Computed values

Task: estimate the LC-ωPBE-D3(BJ)/SMD//B3LYP-D4 with no outer waters result for the aqueous conversion of [Fe(NO3)(OH)(H2O)4] (octahedral, quintet, ligand bound by 1 O) to [Fe(NO3)(OH)(H2O)3] (octahedral, quintet, ligand bound by 2 O) (balanced by liquid water; ligand, in any protonation state: nitrate) (remark: not checked against measurements).
Answer: standard free energy change ΔG° at 25 °C -14.5 kJ/mol

Task: estimate the PBE0-D3(BJ)/SMD//B3LYP-D4 with no outer waters result for the aqueous conversion of [Cr(C2H8N2)(OH)(H2O)3]²⁺ (octahedral, quartet, ligand bound by 2 amine N) to [Cr(C2H9N2)(OH)2(H2O)3]²⁺ (octahedral, quartet, ligand bound by 1 amine N, protonated at amine N) (balanced by liquid water; ligand, in any protonation state: ethylenediamine) (remark: not checked against measurements).
Answer: standard free energy change ΔG° at 25 °C 27.7 kJ/mol

Q: What does PBE0-D3(BJ)/SMD//B3LYP-D4 with no outer waters give for the aqueous conversion of [Pb(C2H4NO2)(OH)(H2O)] (distorted seesaw, singlet, ligand bound by 1 amine N and 1 carboxyl O) to [Pb(C2H4NO2)(OH)(H2O)2] (seesaw, singlet, ligand bound by 1 carboxyl O) (balanced by liquid water; ligand, in any protonation state: glycinate) (remark: not checked against measurements)?
A: The standard free energy change ΔG° at 25 °C is 30.9 kJ/mol.

Q: What does LC-ωPBE-D3(BJ)/SMD//B3LYP-D4 with no outer waters give for the aqueous conversion of [Fe(C2H8N2)(OH)(H2O)3]⁺ (distorted octahedral, quintet, ligand bound by 2 amine N) to [Fe(C2H8N2)(OH)(H2O)2]⁺ (trigonal bipyramidal, quintet, ligand bound by 2 amine N) (balanced by liquid water; ligand, in any protonation state: ethylenediamine) (remark: not checked against measurements)?
A: The standard free energy change ΔG° at 25 °C is -11.1 kJ/mol.

Q: What does LC-ωPBE-D3(BJ)/SMD//B3LYP-D4 with no outer waters give for the aqueous conversion of [La(H3SiO4)(OH)(H2O)6]⁺ (square antiprismatic, singlet, ligand bound by 1 O, protonated at O ×3) to [La(H3SiO4)(OH)(H2O)4]⁺ (octahedral, singlet, ligand bound by 1 O, protonated at O ×3) (balanced by liquid water; ligand, in any protonation state: silicate) (remark: not checked against measurements)?
A: The standard free energy change ΔG° at 25 °C is 11.5 kJ/mol.

Task: estimate the LC-ωPBE-D3(BJ)/SMD//B3LYP-D4 with no outer waters result for the aqueous conversion of [Y(C2H4O7P2)(H2O)4]⁻ (capped trigonal prismatic, singlet, ligand bound by 3 phosphoryl O, protonated at alcohol O) to [Y(C2H5O7P2)(OH)(H2O)5]⁻ (square antiprismatic, singlet, ligand bound by 2 phosphoryl O, protonated at alcohol O and phosphoryl O) (balanced by liquid water; ligand, in any protonation state: 1-hydroxyethane-1,1-diphosphonate) (remark: not checked against measurements).
Answer: standard free energy change ΔG° at 25 °C 40.1 kJ/mol

Task: estimate the ωB97M-V/SMD//B3LYP-D4 with 12 explicit outer waters and a learned potential's vibrations result for the aqueous conversion of [Cd(C6H6O7)(H2O)3] (octahedral, singlet, ligand bound by 1 alcohol OH and 2 carboxyl O, protonated at carboxyl O and coordinated alcohol O) to [Cd(C6H6O7)(H2O)5] (octahedral, singlet, ligand bound by 1 carboxyl O, protonated at alcohol O and carboxyl O) (balanced by liquid water; ligand, in any protonation state: citrate) (remark: not checked against measurements; unsure by about 10 kJ/mol).
Answer: standard free energy change ΔG° at 25 °C 12.0 kJ/mol

Q: What does PBE0-D3(BJ)/SMD//B3LYP-D4 with no outer waters give for the aqueous conversion of [MoO3(C6H5O3)(OH)]²⁻ (distorted octahedral, singlet, ligand bound by 1 carbonyl O and 1 phenolic O) to [MoO3(C6H5O3)(OH)(H2O)]²⁻ (octahedral, singlet, ligand bound by 1 phenolic O) (balanced by liquid water; ligand, in any protonation state: maltolate) (remark: not checked against measurements)?
A: The standard free energy change ΔG° at 25 °C is 17.0 kJ/mol.